DFT results

## Rh₂CoSe₄ (C2/m), +5.4% shear strain between [001] and [010]
hybrid DFT (HSE06) results
calculated electronic band gap: 0.0 eV

## OsBaF₆ (R-3)
hybrid DFT (HSE06) results
calculated electronic band gap: 2.2 eV

## Ba2MgSO6 (Fm-3m)
HSE06@PBE results
calculated electronic band gap: 3.4 eV

## SnAg₂SSe₂ (Cmc2₁), +3.38% shear strain between [010] and [100]
hybrid DFT (HSE06) results
calculated electronic band gap: 0.9 eV